HISS run on rhombohedral Rb₃SbF₆ in R3, no. 146, oxygen-for-fluorine substitution (O_F) (site 1 of 2), 1 out of 24 (remark: doubtful: differences from other cells or methods may come from unequal k-meshes, smearings or other settings) finished: maximum site-projected spin moment = 0.175 Bohr magnetons
DFT (r2SCAN) run on beta-BeO, ruthenium-for-beryllium substitution (Ru_Be), 1 out of 16 (remark: doubtful: two programs disagree under PBEsol) finished: maximum site-projected spin moment = 1.524 Bohr magnetons
DFT (LDA) run on monoclinic KFeCl₄(001) slab in P2₁/c, no. 14, film thickness 4.9 Å finished: maximum site-projected spin moment = 3.849 Bohr magnetons
DFT (r2SCAN) run on trigonal NaNiO₆I(112̄0) slab in P312, no. 149, film thickness 9.9 Å finished: maximum site-projected spin moment = 0.873 Bohr magnetons
PBEsol+SOC run on tetragonal LaYO₂Te in I4mm, no. 107, arsenic-for-tellurium substitution (As_Te), 1 out of 5 (remark: doubtful: differences from other cells or methods may come from unequal k-meshes, smearings or other settings) finished: maximum site-projected spin moment = 0.190 Bohr magnetons
hybrid DFT (HSE06) run on tetragonal Cu₄CrSe₄ in I4̄2m, no. 121 finished: maximum site-projected spin moment = 3.026 Bohr magnetons
DFT (LDA) run on CsRb3Ir2Cl2Br10 in Pmm2 (remark: doubtful: the smearing may have much effect on the result) finished: maximum site-projected spin moment = 0.001 Bohr magnetons
HLE16 run on Cs2AuMnBr6 in I4/mmm, (100) surface, 15.4 Å film finished: maximum site-projected spin moment = 4.341 Bohr magnetons
r2SCAN+rVV10 run on monoclinic La₂NiPtO₆(010) slab in P2₁/c, no. 14, film thickness 5.7 Å finished: maximum site-projected spin moment = 0.796 Bohr magnetons
hybrid DFT (HSE06) run on Rb2HgC4N4 in I41/amd, neutral O interstitial, 44-atom cell (remark: doubtful: differences from other cells or methods may come from unequal k-meshes, smearings or other settings) finished: maximum site-projected spin moment = 1.872 Bohr magnetons
DFT-PBEsol run on rhombohedral CuCrS₂(112̄0) slab in R3m, no. 160, film thickness 3.5 Å finished: maximum site-projected spin moment = 2.677 Bohr magnetons
DFT (LDA) run on Mn4SnO8 in C2/m (remark: not the ground state) finished: maximum site-projected spin moment = 3.926 Bohr magnetons
hybrid DFT (HSE06) run on rhombohedral Pb₂TaRuO₆(112̄0) slab in R3̄, no. 148, film thickness 11.3 Å finished: maximum site-projected spin moment = 0.699 Bohr magnetons
r2SCAN+D3(BJ) run on tetragonal NpOI in P4/nmm, no. 129, two-dimensional crystal, 2 ML finished: maximum site-projected spin moment = 3.358 Bohr magnetons
hybrid DFT (HSE06) run on KGaCr2O8 in C2/m, neutral K interstitial, 36-atom cell (remark: doubtful: differences from other cells or methods may come from unequal k-meshes, smearings or other settings) finished: maximum site-projected spin moment = 0.695 Bohr magnetons
DFT (r2SCAN) run on RuTlF6 in R-3m, (11-20) surface, 11.6 Å film finished: maximum site-projected spin moment = 1.825 Bohr magnetons
vdW-DF-cx run on SbVO4 in I41md (remark: doubtful: the moment doesn't fit the electron count, so bands are partly filled on this k-mesh) finished: maximum site-projected spin moment = 1.769 Bohr magnetons
hybrid DFT (HSE06) run on orthorhombic Na₂ZnFeF₆ in Amm2, no. 38 finished: maximum site-projected spin moment = 3.728 Bohr magnetons
DFT-PBEsol run on rhombohedral KGdTe₂(101̄0) slab in R3̄m, no. 166, film thickness 7.7 Å finished: maximum site-projected spin moment = 6.970 Bohr magnetons
DFT (r2SCAN) run on rhombohedral InCrO₂ in R3̄m, no. 166 finished: maximum site-projected spin moment = 2.602 Bohr magnetons
DFT-PBEsol run on CsAgTeS3 in P21/c, Cd substituting for Ag, 1 in 4 finished: maximum site-projected spin moment = 0.068 Bohr magnetons
r2SCAN+D3(BJ)-ATM run on Cd8Zn8SeO15 in R3m finished: maximum site-projected spin moment = 0.004 Bohr magnetons
r2SCANh run on monoclinic Ba₂SrCaSe₄ in P2/m, no. 10, arsenic-for-selenium substitution (As_Se) (next to 3 Ba, 2 Ca and 1 Sr), 1 out of 24 (remark: doubtful: differences from other cells or methods may come from unequal k-meshes, smearings or other settings) finished: maximum site-projected spin moment = 0.340 Bohr magnetons
HISS run on monoclinic VAlO₃(100) slab in P2₁/m, no. 11, film thickness 14.7 Å (remark: not the ground state) finished: maximum site-projected spin moment = 1.699 Bohr magnetons